* CoCu2 (P-3m1, No. 164): EAM (force field) (remark: without LO-TO splitting) top optical phonon 255 cm⁻¹
* Sr3Ta2TiO9 (P-3m1): DFT-r2SCAN elastic constant C33 297.9 GPa, elastic constant C44 118.5 GPa, Poisson's ratio (Hill average) 0.274, longitudinal speed of sound in a polycrystal 6.742 km/s, transverse speed of sound in a polycrystal 3.764 km/s, elastic Debye temperature 533.9 K
* CuGePSe (R3m), +0.75% biaxial strain in the (10-10) plane: DFT-PBEsol volume 20.4 Å³ per atom
* KTlCdSiS4 (I222, No. 23): DFT-HSE06 energy of formation -0.84 eV per atom